C6H13Cl2NO2PtS in P-1 | r2SCAN+rVV10 | electron effective mass 2.00 m_0
GaIn2CeI6 in R3 | r2SCAN+U | electron effective mass 36.00 m_0
Nb2Ba3S9 in P21/c | r2SCAN+rVV10 | electron effective mass 1.70 m_0
SnPuK2S4 in P2/m | r2SCAN+rVV10 | electron effective mass 9.00 m_0
RbTlNbBr6 in C2/c | r2SCAN+rVV10 | electron effective mass 5.20 m_0
C22H24CoN4O8 in P-1 | r2SCAN+rVV10 | electron effective mass 12.00 m_0
Co4MgO8 in R3m | r2SCAN+U | electron effective mass 2.90 m_0
NiK2Sb2 in Cmcm | r2SCAN+rVV10 | electron effective mass 0.20 m_0
dichloroquinacridone in P-1 | r2SCAN+rVV10 | electron effective mass 2.90 m_0
MnSrBaS3 in Pnma | r2SCAN+rVV10 | electron effective mass 0.70 m_0
C2H6F3NOSi in P21/c | r2SCAN+rVV10 | electron effective mass 1.60 m_0
Sr2ScInS5 in Cmc21 | r2SCAN meta-GGA | electron effective mass 0.65 m_0
MgSrSbF in P4/nmm | r2SCAN meta-GGA | electron effective mass 0.32 m_0
InMnBiO6 in P-31c | r2SCAN+U | electron effective mass 0.39 m_0
BaS4O13 in C2/c | r2SCAN meta-GGA | electron effective mass 0.88 m_0
ZrGd2O5 in Cmcm | r2SCAN meta-GGA | electron effective mass 0.63 m_0
CaEuI4 in P2/m | r2SCAN+rVV10 | electron effective mass 0.62 m_0
U2O2Cl5 in Cmmm | r2SCAN+U | electron effective mass 3.10 m_0
RbCaAlTe3 in Cmcm | r2SCAN+rVV10 | electron effective mass 0.35 m_0
MnHgCl4 in R-3m | r2SCAN+U+rVV10 | electron effective mass 0.65 m_0
CrMn2Pb2O9 in P-1 | r2SCAN+U | electron effective mass 3.20 m_0
NpYNa2Te4 in P2/m | r2SCAN+rVV10 | electron effective mass 0.53 m_0
LaTlSiSe4 in P21 | r2SCAN+rVV10 | electron effective mass 0.83 m_0
antimony sulfoiodide in Pnma | r2SCAN+rVV10 | electron effective mass 0.50 m_0
Ba3Na4P4 in Immm | r2SCAN+rVV10 | electron effective mass 0.55 m_0
AuAsTe in Pca21 | r2SCAN+rVV10 | electron effective mass 0.27 m_0
PdC6N2H18Cl2 in C2/m | r2SCAN+rVV10 | electron effective mass 1.10 m_0
Bi2TlK3S6 in C2/m | r2SCAN+rVV10 | electron effective mass 0.93 m_0
Na5BiP4O14 in P-1 | r2SCAN meta-GGA | electron effective mass 2.00 m_0
barium zinc fluoride in I41/a | r2SCAN meta-GGA | electron effective mass 0.57 m_0
Pd3TlO4 in Fm-3m | r2SCAN meta-GGA | electron effective mass 2.80 m_0
Mn5HgCl12 in C2/m | r2SCAN+U+rVV10 | electron effective mass 2.60 m_0